RPBE on r2SCAN+rVV10 geometries gives one Al atom on free-standing monolayer 1H-WS2 with one S vacancy in the upper face (remark: not checked against measurements; assumes that the spin changes freely) a barrier to pass through the sheet from where it lands (from above) of 4.97 eV and a barrier to pass through the sheet from where it lands (from below) of 4.60 eV.